Simulation summary

Calculations on the Au–vacancy pair moving on the Ta sublattice in rock-salt TaC (Fm-3m) (path: the lowest for long-range travel) with r²SCAN (remark: not checked against measurements) yield a migration barrier of 4.22 eV.

Calculations on a Ga atom (bonded to 4 O; 3.26 Å from the defect) at an O vacancy (charge 0; the missing O was bonded to 3 Ga; nearest metals Ga at 1.4 Å, Ga at 1.6 Å, Ga at 2.6 Å, Ga at 3.3 Å and Ga at 3.3 Å) in Ga-Zn-O in the amorphous phase (Ga:Zn at. ratio 5:1) with HSE06 on r²SCAN geometries (remark: such values missed their lab check; a learned potential made the glass; includes a lasting rearrangement of the glass) yield a quadrupole coupling C_Q of ⁷¹Ga of 26.0 MHz.

Calculations on the reaction Al(CH3)3F* → Al(CH3)3* + F* on Al-terminated D023-ZrAl3(110) with rev-vdW-DF2 (remark: this method missed its lab check) yield an activation barrier from the adsorbed reactant of 1.01 eV.

With one-shot HSE06 on r²SCAN+rVV10 orbitals and geometries, we obtain for a vacuum-separated HfO$_2$ (010) slab containing 6 cation planes and constructed from the non-centrosymmetric orthorhombic structure (space group Pca2_1) (polar axis c, 2×1 cell, bare, doped with 2 N for O and 1 O vacancy per 53 Å² cell, dopants in the second cation layer at the face with the higher vacuum level before doping) (remark: not checked against measurements) a solution energy (taking up NH3 and giving off H2O) of 2.462 eV per N.

Calculations on the gas-phase ligand exchange Ta(N(CH3)2)5 + SiH2Cl2 → TaH(N(CH3)2)4 + SiHCl2N(CH3)2 with PBE0-D3(BJ)//ωB97X-D3(BJ) (remark: not checked against measurements) yield a reaction enthalpy at 298 K of -14.3 kJ/mol.

With PBE0-D3(BJ)/SMD//B3LYP-D4, we obtain for H$_3$PO$_4$ attack on cluster-modeled low-k organosilicate (SiF$_3$-CH$_3$) in water with Si-C bond rupture (extra explicit waters: 3, etchant: 1 M, mechanism: associative) (remark: this method missed its lab check) a Gibbs energy of the intermediate relative to the separated reactants (adduct, 25 °C) of 34.4 kJ/mol.

With r²SCAN, we obtain for solute Ti atoms in W (Pm-3n) (remark: this method missed its lab check on differences between solutes) an equilibrium activation energy of diffusion by vacancies, from its most stable site of 6.85 eV.

Calculations on the P-on-C substitutional center near the interface of SiO$_2$ with the polar basal planes of 4H-SiC (1.2 Å deep in 4H-SiC from interface 1, SiO$_2$ on the (0001) Si face, 4-fold Si-coordinated site) with HSE (remark: one site in one model; its depth differs with its charge) yield a net spin moment (charge state -1) of 0.00 μB, a length of the P atom's shortest bond, to Si (charge state -1) of 2.185 Å and an intrinsic atomic orbital (IAO) charge of the P atom (charge state -1) of -0.33 e.

With r²SCAN+rVV10, we obtain for the band of the Si-N stretch of NH2 bonded to Hf and Si (3 modes per cell) at the reacting site before the step N-H* + N-Hf(NH2)3* → (N)2Hf(NH2)2* + NH3 (earlier: HfCl4 binds at N-H and loses Cl as HCl, then NH3 replaces the grafted group's Cl with NH2, releasing HCl (three times)) on β-Si$_3$N$_4$(0001) with NH$_2$ and NH coverages of 6.0 and 6.0 nm⁻² (slab model with a cell area of 1.5 nm²) (remark: such values missed their lab check in r2SCAN+rVV10) a harmonic wavenumber (intensity-weighted mean) of 791 cm-1 and a harmonic wavenumber with D in place of H of 706 cm-1.

With PBEsol ΔSCF on HSE06 geometries, we obtain for a Ga atom (bonded to 1 H at 1.57 Å and 3 O at 1.88 to 1.93 Å; bonded to the added H; 0.2 Å into the β-Ga2O3 from the interface) at interstitial H (charge -1; 1.1 Å into the amorphous Al2O3 from the interface) in a stack of amorphous-Al$_2$O$_3$/β-Ga$_2$O$_3$(-201) stack (remark: atoms' shifts narrowly missed their lab check; one small model of the interface; the glass has partly ordered) a core-level Ga 2p binding-energy shift (relative to the mean line inside the β-Ga2O3 without the defect) of -0.96 eV, an initial-state part of the Ga 2p shift (relative to the mean line inside the β-Ga2O3 without the defect) of -0.71 eV and a final-state (screening) part of the Ga 2p shift (relative to the mean line inside the β-Ga2O3 without the defect) of -0.25 eV.

With r²SCAN-D4//ωB97X-D3(BJ), we obtain for the protolytic elimination of H$_2$ from SiH$_2$I$_2$ + H$_2$O$_2$ to form SiHI$_2$OOH in the gas phase (remark: the same calculation in ωB97M-V missed its lab check on activation energies) an activation enthalpy at 298 K (from separated reactants, singlet path) of 110.0 kJ/mol.

Calculations on the isolated Zr adatom on Rh(111) at an A step (square microfacet) with transition-state theory on r²SCAN+rVV10 with PBEsol's prefactor (remark: this method missed its lab check on barriers; the slab's magnetism may be an artefact) yield a rate per path of descending the step by a hop (25 °C) of 0.037 s⁻¹, a rate per path of descending the step by a hop (100 °C) of 21 s⁻¹, a rate per path of descending the step by a hop (250 °C) of 29000 s⁻¹ and a rate per path of descending the step by a hop (400 °C) of 1.6e+06 s⁻¹.

Calculations on Br at a vacancy trap on the N sublattice of HfN (hafnium nitride) (Fm-3m) (Br adjacent to 6 Hf and 12 N) with PBEsol on rescaled r²SCAN geometries (remark: not checked against measurements; the small cell strains the interstitial, raising its energy) yield a binding energy of interstitial Br to the vacancy (positive if they attract, without zero-point energy) of 6.08 eV and a binding energy of interstitial Br to the vacancy (positive if they attract, with zero-point energy from r2SCAN) of 6.08 eV.

Calculations on an ordered monolayer of the sulfonic acid C10H5F17O3S (R-SO3H → RSO3* + ½ H2, R = 1H,1H,2H,2H-perfluorodecyl) on bare Ag(111) (3.47 molecules per nm², 1 per cell) with BEEF-vdW on rev-vdW-DF2 geometries (remark: not checked against measurements) yield a reaction energy per molecule (from the uncoated surface and the gas, negative if favourable) of -1.51 eV and a work function of the uncoated surface of 4.68 eV.

With GGA-PBEsol, we obtain for Si diffusion along the Σ13 (510)[001] symmetric tilt grain boundary in bcc Mo (remark: the same calculation in r2SCAN missed its lab check) an energy of the substitutional Si above the most stable state of Si there of 0.00 eV, an energy of the pair of substitutional Si and a vacancy on Mo sites above the most stable state of Si there of 0.91 eV and an energy of the Si interstitial or interstitialcy above the most stable state of Si there of 0.03 eV.

Calculations on a B atom (in BCl2; bonded to 2 Cl, and to 3 Co of the surface) of the adsorbed product of the step BCl3 → BCl2* + Cl* on bare Co(0001) (coverage 1.19 per nm²) with r²SCAN ΔSCF on r²SCAN+rVV10 geometries (remark: not checked against measurements; the product may have lower forms) yield a core-level B 1s binding-energy shift (relative to B bonded to 3 Cl in gaseous BCl3, after adding the adsorbate-free surface's work function) of -4.74 eV, an initial-state part of the B 1s shift (relative to B bonded to 3 Cl in gaseous BCl3, after adding the adsorbate-free surface's work function) of -1.07 eV and a final-state (screening) part of the B 1s shift (relative to B bonded to 3 Cl in gaseous BCl3, after adding the adsorbate-free surface's work function) of -3.67 eV.

Calculations on aqueous H$_2$O$_2$ oxidation of the Ge–H bond in the SiGe model cluster Ge(SiH$_3$)$_2$(OH)–H (extra explicit H2O: 3, etchant: 1 mol/L, reaction type: multistep oxidation) with PBE0-D3(BJ)/SMD//B3LYP-D4 (remark: this method missed its lab check; ωB97M-V's barriers for Ge and SiGe are far above those from measured etch rates) yield a Gibbs energy barrier at 25 °C (largest rise from the reactants or any minimum reached first) of 142.4 kJ/mol and a log10 of the Eyring rate per bond in s⁻¹ (25 °C, 1 mol/L of etchant) of -12.2.

With r²SCAN, we obtain for the C-vacancy pair (C$_{Si}$–Vac$_{Si}$) in 3C-SiC (F-43m) (ground-state structure at each charge state q) (remark: the spin is unsure; not checked against measurements) a lowest principal value of the elastic dipole (positive if it expands the crystal) (charge -1, Fermi level at the valence band top) of -13.9 eV, a middle principal value of the elastic dipole (positive if it expands the crystal) (charge -1, Fermi level at the valence band top) of -11.5 eV and a highest principal value of the elastic dipole (positive if it expands the crystal) (charge -1, Fermi level at the valence band top) of -5.5 eV.

With scalar-relativistic r²SCAN, we obtain for the isolated neutral Tc–Re diatomic system (lowest state found, E(AB) − E(A) − E(B)) (remark: not checked against measurements) an interaction energy (0.35 Å apart) of 10736.7 eV, an interaction energy (0.4 Å apart) of 7352.7 eV, an interaction energy (0.45 Å apart) of 5120.8 eV, an interaction energy (0.5 Å apart) of 3606.9 eV, an interaction energy (0.6 Å apart) of 1924.6 eV and an interaction energy (0.7 Å apart) of 1099.1 eV.

Calculations on gaseous InH2(NiPr2) (name: (diisopropylamido)dihydridoindium) with binary-encounter-Bethe (BEB) theory on G0W0 levels//ωB97X-D3(BJ) (remark: not checked against measurements) yield a total electron-impact ionization cross section at 50 eV of 24.3 Å², a total electron-impact ionization cross section at 70 eV of 25.7 Å², a total electron-impact ionization cross section at 100 eV of 24.9 Å², a total electron-impact ionization cross section at 200 eV of 19.8 Å², a total electron-impact ionization cross section at 500 eV of 11.7 Å² and a total electron-impact ionization cross section at 1000 eV of 7.13 Å².

With r²SCAN, we obtain for interstitial He (He$_{i}$) diffusion in rutile SnO$_2$ (path: the lowest for long-range travel along one line, charge 0) (remark: not checked against measurements) a migration barrier at a hydrostatic volume change of -1.5% of 0.137 eV, a migration barrier at a hydrostatic volume change of +1.5% of 0.113 eV, a migration barrier at -2% biaxial strain in the (001) plane of 0.163 eV, a migration barrier at +2% biaxial strain in the (001) plane of 0.095 eV, a migration barrier at -1% strain under uniaxial stress along [100] in the most favourable orientation of 0.153 eV and a migration barrier at +1% strain under uniaxial stress along [100] in the most favourable orientation of 0.146 eV.

Calculations on an interstitial Na atom (Na$_{i}$) in zinc-blende ZnSe (at the lowest point of the migration energy curve) with r²SCAN (remark: not checked against measurements) yield an isotropic principal value of the elastic dipole (positive if it expands the crystal) (charge +1, Fermi level at the valence band top) of 7.1 eV.

Calculations on a bilayer of α-In2Se3-type In2Te3 (fourfold side down) midway between AbBcA BcCaB and AbBcA CaAbC stacking (stacking listed bottom to top, anions in uppercase) with rev-vdW-DF2 (remark: not checked against measurements; rough, as the gap is nearly or fully closed; a layer's own planes slip at some shifts, so it may keep its form only by symmetry) yield an electrostatic potential step (vacuum above minus below) of -1367.9 mV.

With LAK on r²SCAN geometries, we obtain for an O atom (bonded to 3 In and 1 Zn; 2.61 Å from the defect) at an O vacancy with one H 3.6 Å away (charge -1; as H on metal; the missing O was bonded to 2 In, 1 Ga and 1 Zn; the metals nearest to the vacant site are Zn at 1.8 Å, In at 1.8 Å, Zn at 2.5 Å, In at 2.7 Å and In at 3.5 Å) in amorphous InGaZnO_x (In/Ga/Zn molar ratio 4/1/1) (remark: such values missed their lab check; a learned potential made the glass; it may ionize in a larger cell; metals trap two of the electrons, and in HSE06 such forms are almost never as stable as charge +1) a quadrupole coupling C_Q of ¹⁷O of 2.22 MHz.